Calculations on a threefold-coordinated Ga atom with one dangling bond and three N neighbours, near the interface between HfO₂ and GaN(0001) (0.7 Å into the GaN from interface 1, the Ga face, (0001), of GaN against HfO2, total charge 0, reaction: Ga• + NH3 → Ga-NH2 + H) with r2SCAN+rVV10 (remark: one path at one site in one model; the released atom ends up bonded, not free; the products have a lower arrangement; the end differs between HSE06 and r2SCAN; not checked against measurements) yield an energy of the final state relative to the neutral dangling bond alone and NH3 in the gas of 0.42 eV.